| compound | symmetry | system | method | remark | result | measured |
|---|---|---|---|---|---|---|
| CuZnFe4O8 | F-43m | - | r²SCAN+U | - | calculated density 5.32 g/cm^3; formation energy with respect to competing phases 53 meV atom⁻¹ | - |
| HfNi3 | Pm-3m | u: 4.2, double counting: fixed, bands: pbesol, kelvin: 600 | PBEsol+DMFT at 600 K with U = 4.2 eV and a fixed double counting, paramagnetic | - | DMFT gap in the paramagnetic phase 0.0 eV; DMFT mass enhancement 1.04; electronic specific heat coefficient γ per formula unit from dynamical mean-field theory 3.4 mJ/(mol K²); maximum persistent local moment μ_loc (one Cartesian component, paramagnetic DMFT) 0.00 μB; highest DMFT-calculated instantaneous local moment along the quantization axis 1.01 μB | - |
| NiIn2O4 | Imma | - | r²SCAN+U | - | formation energy -1.69 eV/atom | - |
| Ag2SbXeF11 | C2/c | - | a study of an altermagnet's splitting in HSE06 (with r²SCAN+rVV10's k-mesh correction) | from a coarse k-mesh | average altermagnetic spin splitting (HSE06) 0.181 eV | - |
| NiPd2Zn | Fm-3m | (112)-oriented surface | DFT-r2SCAN | - | E_surf 1.53 J/m² | - |
| BaMgAsF | P4/nmm | - | diffusion Monte Carlo on cohesion (with LDA's fixed nodes) | - | DMC cohesive energy 4.13 eV/atom | - |
| lanthanum aluminum oxide | P-1 | - | DFT-r2SCAN | - | calculated density 4.67 g/cm^3; formation energy with respect to competing phases 99 meV atom⁻¹; cohesive energy (E_coh) 6.73 eV/atom | LaAlO3 (rhombohedral perovskite, R-3c): density 6.51 g/cm³ |
| Sr2Zn2SiN4 | P21/c | - | DFT-r2SCAN | - | formation energy -0.72 eV/atom | - |
| spinel LiV2O4 | - | - | DFT-PBEsol | - | bulk modulus K 151 GPa | - |
| W2RhZn | P4/nmm | - | DFT-r2SCAN | - | volume per atom 14.8 Å³/atom | - |
| Mo2SiO7 | P21/m | - | r²SCAN+rVV10 | - | volume per atom 12.2 Å³/atom | - |
| Nb2Rh2B3 | Pc | - | DFT-r2SCAN | - | calculated density 8.86 g/cm^3; formation energy with respect to competing phases 25 meV atom⁻¹; cohesive energy (E_coh) 6.71 eV/atom; total density of states (TDOS) at E_F 0.32 per eV per atom | - |
| Zr2WSe7 | P21/m | - | r²SCAN+rVV10 | - | formation energy -1.05 eV/atom | - |
| LuMnSi | Pnma | (201) surface | DFT-r2SCAN | - | E_surf 1.67 J/m² | - |
| LaHfSbO5 | P21/c | - | r²SCAN+rVV10 | - | calculated density 7.85 g/cm^3; formation energy with respect to competing phases 116 meV atom⁻¹; cohesive energy (E_coh) 6.53 eV/atom | - |
| La2NbO5 | C2/m | - | DFT-r2SCAN | the magnetic order is undecided | maximum magnetic moment on an individual atom 0.15 μB; magnitude of the spin polarization at the Fermi level 81 %; min(E_non-FM) − E_FM 0.0 meV per magnetic atom | - |
| tetraboron carbide | Cm | - | diffusion Monte Carlo on cohesion (with LDA's fixed nodes, against r²SCAN) | - | DMC correction to E_coh -0.09 eV/atom | - |
| LaCu3O6 | C2/c | - | DFT-r2SCAN | - | calculated density 5.72 g/cm^3; formation energy with respect to competing phases 52 meV atom⁻¹; cohesive energy (E_coh) 4.67 eV/atom | - |
| AlNbO3 | P-6m2 | - | DFT-r2SCAN | - | net magnetization 0.00 μB per atom | - |
| PtCrO4 | I41md | - | DFT-r2SCAN | - | formation energy -1.41 eV/atom | - |
| AgScF6 | Fm-3m | (210)-oriented surface | DFT-r2SCAN | - | E_surf 0.56 J/m² | - |
| Al3O3N | R-3m | - | derived from diffusion Monte Carlo on cohesion (with LDA's fixed nodes) and from the RPA on formation and cohesion (on r²SCAN's orbitals) | - | RPA underestimate of E_coh 0.25 eV/atom | - |
| Zn2GaO3(NO3) | P-3 | - | r²SCAN+rVV10 | - | formation energy -1.27 eV/atom | - |
| Ca2OSe | Pmmn | - | DFT-r2SCAN | - | volume per atom 20.4 Å³/atom | - |
| ZrFeRu2B4 | P-6m2 | - | DFT-r2SCAN | - | calculated density 7.57 g/cm^3; formation energy with respect to competing phases 272 meV atom⁻¹; cohesive energy (E_coh) 6.28 eV/atom; total density of states (TDOS) at E_F 0.51 per eV per atom | - |
| Cs2BaU2O7 | I4/mmm | - | r²SCAN+U | - | formation energy -3.17 eV/atom | - |
| Ti2WCo9 | P-3m1 | - | DFT-r2SCAN | - | bulk modulus K 236 GPa | - |
| AgSe2 | Pnnm | without spin polarization | r²SCAN+rVV10 | - | formation energy -0.08 eV/atom | - |
| Ca5YNi3O12 | C2 | - | DFT-r2SCAN | - | calculated density 4.44 g/cm^3; formation energy with respect to competing phases 60 meV atom⁻¹; cohesive energy (E_coh) 5.36 eV/atom | - |
| LaTa5N4 | Cmcm | - | DFT-r2SCAN | - | formation energy -1.15 eV/atom | - |
| Ti3AlN | Cmcm | - | DFT-HSE06 | - | calculated band-gap energy 0.00 eV | - |
| Al2B | R-3m | - | DFT-r2SCAN | - | net magnetization 0.00 μB per atom | - |